* clean W(110), surface W atom (bonded to 10 W, and to O of the adsorbate; 0.1 Å above the adsorbate-free surface's top heavy atom) beside reacted AlMe2(OiPr) (split into C4H10AlO (on W) and CH3 (on W)), 0.88 nm⁻² coverage: PBEsol ΔSCF on r2SCAN+rVV10 geometries (remark: its lab check passed, but had no case like this; other products may be lower) W 4f7/2 core-level binding energy relative to E_F (calibrated against one experimental peak) 31.51 eV, W 4f7/2 binding energy shift relative to the substrate peak 0.12 eV